Simulation summary

1. ordered Sc$_{0.5}$In$_{0.5}$N [P$\bar{4}$m2, #115], ε = +1.5% along [001], all other strain components zero: HSE06 hybrid DFT calculated smallest direct gap 2.828 eV
2. rhombohedral BiBa$_{2}$SbO$_{6}$, biaxial ε$_{∥}$ = -1%, (0001) plane: HSE06 hybrid DFT calculated smallest direct gap 4.002 eV